According to CHGNet 0.3.0 (machine-learned potential), cerium monotelluride (CeTe) in No. 225 ((001) in-plane biaxial strain of +0.75%) has a strain energy per atom of 1.340 meV atom⁻¹ and an avg. in-plane stress (+ = tension) of 0.890 GPa.
According to DFT (PBE), CuAu-type InGaAs2 (+3% [110] uniaxial strain, lateral dimensions fixed) has a strain energy per atom of 5.862 meV atom⁻¹ and a tension-positive uniaxial stress of 2.318 GPa.
At the DFT (PBE) level, Cu2Ni3Sn2 in No. 8 ((100) in-plane biaxial strain of +1.2%) shows a volume per atom of 15.5 Å³/atom.
According to r²SCANh, Mg2CdZnO4 in No. 8 has a computed energy gap of 2.64 eV.
According to DFT (PBE), AgAsO3 in No. 15 has a computed lowest direct bandgap of 0.983 eV.
At the PET-OMat-S (machine-learned potential) level, Ta3C2 in No. 194 shows an E_f of -0.40 eV per atom.
According to PW91, a sheet of SnS2 has an electron affinity χ of 5.35 eV.
According to PET-MAD-S 1.6 (machine-learned potential), WMoSe2S2 in No. 187 (remark: doubtful: it includes the strain energy of another functional's geometry) has an E_f of -0.79 eV per atom.
According to DFT (PBEsol), antiperovskite Sc3InN in Pm-3m has an E_f of -1.24 eV per atom.
According to SCAN, alpha-manganese telluride in No. 194 ((0001) in-plane biaxial strain of -3%) has a net spin moment of 0.00 Bohr magnetons per atom.
According to DFT (PBEsol), Ag4VO4 in No. 82 has a unit cell dimension a of 7.789 Å, a lattice parameter c of 4.240 Å, a D_calc of 7.055 g/cc and a mean nearest-neighbor separation of 1.953 Å.
According to DFT (PBEsol), Mg3Cd3Sb4 in No. 111 (at p = 3 GPa) has a volumetric strain of -6.028 %.